Simulation summary

trigonal Zr3Ta3Al2C4 [P3m1, no. 156] / r2SCAN+rVV10+SOC / average DOS within approximately ±0.4 eV of the Fermi level 0.308 states/eV per atom
Ge2Si5C5 [Cm], +2.25% shear strain between [010] and [100] / r2SCAN+D3(BJ) / average DOS within approximately ±0.4 eV of the Fermi level 0.120 states/eV per atom / strain energy E_s 0.140 meV/atom / shear stress τ 0.117 GPa
orthorhombic Ir5Ni3Ge4 [Pmm2, no. 25], external pressure of 6 GPa / revPBE / average DOS within approximately ±0.4 eV of the Fermi level 0.565 states/eV per atom
orthorhombic AgCuAs2S2 [Pmn21, no. 31], -2% equibiaxial strain in (010) / PBE+D3(BJ) / average DOS within approximately ±0.4 eV of the Fermi level 0.080 states/eV per atom
ZnBi [Pbca], +1.6% biaxial strain in the (001) plane / GGA-PBEsol / average DOS within approximately ±0.4 eV of the Fermi level 0.160 states/eV per atom / strain energy E_s 2.935 meV/atom / mean biaxial stress (tension positive) 1.170 GPa
Ru2PtNiGe4 [Pm], +2% uniaxial strain along [100], other dimensions held / GGA-PBEsol / average DOS within approximately ±0.4 eV of the Fermi level 0.443 states/eV per atom / strain energy E_s 5.021 meV/atom / uniaxial normal stress (compression negative) 5.545 GPa
HfVO4 [I41md] / revPBE / average DOS within approximately ±0.4 eV of the Fermi level 0.358 states/eV per atom / spin polarization around the Fermi energy 97.78 % / maximum site-projected spin moment 0.810 μB
orthorhombic FeCoB [Pbcm, no. 57], uniaxially strained by +1.5% along [001], zero transverse strain / GGA-PBE / average DOS within approximately ±0.4 eV of the Fermi level 0.846 states/eV per atom / spin polarization around the Fermi energy -39.38 % / maximum site-projected spin moment 2.077 μB / strain energy E_s 2.026 meV/atom / uniaxial normal stress (compression negative) 5.107 GPa
monoclinic SRO (SrRuO3) [C2/m, no. 12], +1% equibiaxial strain in (100) / GGA-PBE / average DOS within approximately ±0.4 eV of the Fermi level 0.622 states/eV per atom / strain energy E_s 0.340 meV/atom / mean biaxial stress (tension positive) 0.489 GPa
rhombohedral MnFe2Ge [R-3m, no. 166], +1.5% equibiaxial strain in (0001) / GGA-PBE (remark: doubtful) / average DOS within approximately ±0.4 eV of the Fermi level 0.805 states/eV per atom / maximum site-projected spin moment 2.567 μB / strain energy E_s 7.169 meV/atom / mean biaxial stress (tension positive) 6.418 GPa
orthorhombic TiCoSi [Pnma, no. 62], uniaxial strain ε = -3% along [010] / optB88-vdW (remark: doubtful: the average over energy may be far from the value at the Fermi level itself, and can even change the other way) / average DOS within approximately ±0.4 eV of the Fermi level 0.815 states/eV per atom
SnSi5C2Ge4 [Cm], +2.4% uniaxial strain along [100], other dimensions held / SCAN / average DOS within approximately ±0.4 eV of the Fermi level 0.047 states/eV per atom / strain energy E_s 5.710 meV/atom / uniaxial normal stress (compression negative) 4.280 GPa
orthorhombic Ti5NiGe3Si3 [Imm2, no. 44] / GGA-PBEsol / average DOS within approximately ±0.4 eV of the Fermi level 0.707 states/eV per atom
tetragonal Nb2RuCo [P4/mmm, no. 123] / r²SCAN / average DOS within approximately ±0.4 eV of the Fermi level 0.691 states/eV per atom / maximum site-projected spin moment 1.687 μB
monoclinic TaNbTiVO8 [Cm, no. 8] / GGA-PBE / average DOS within approximately ±0.4 eV of the Fermi level 0.370 states/eV per atom / spin polarization around the Fermi energy 54.12 % / maximum site-projected spin moment 1.802 μB
V2PBr [Amm2], at 10 GPa / vdW-DF / average DOS within approximately ±0.4 eV of the Fermi level 0.924 states/eV per atom / maximum site-projected spin moment 0.935 μB
CuTe [P63/mmc], at 2.5 GPa / GGA-PBEsol / average DOS within approximately ±0.4 eV of the Fermi level 0.321 states/eV per atom
MnFePt2 [Pmmm] / optB86b-vdW / average DOS within approximately ±0.4 eV of the Fermi level 0.704 states/eV per atom / maximum site-projected spin moment 3.363 μB
trigonal Cu2FeSSe2 [P3m1, no. 156], uniaxial strain ε = +2% along [11-20] / r²SCAN / average DOS within approximately ±0.4 eV of the Fermi level 0.444 states/eV per atom / spin polarization around the Fermi energy -14.28 % / maximum site-projected spin moment 3.021 μB
cubic Zr4Co7Ge6 [Im-3m, no. 229], -1.6% equibiaxial strain in (001) / LDA / average DOS within approximately ±0.4 eV of the Fermi level 0.498 states/eV per atom
hexagonal TaNbCo3Ga [P-6m2, no. 187], uniaxial strain ε = -2.4% along [0001] / r²SCAN / average DOS within approximately ±0.4 eV of the Fermi level 1.145 states/eV per atom
Ge [C2/m] / RPBE / average DOS within approximately ±0.4 eV of the Fermi level 0.439 states/eV per atom
trigonal Au4Ag5Sb3 [P3m1, no. 156] / GGA-PBEsol / average DOS within approximately ±0.4 eV of the Fermi level 0.279 states/eV per atom
orthorhombic MnCoPt2 [Pmmm, no. 47], uniaxial strain ε = -3.6% along [100] / LDA / average DOS within approximately ±0.4 eV of the Fermi level 1.064 states/eV per atom / maximum site-projected spin moment 3.193 μB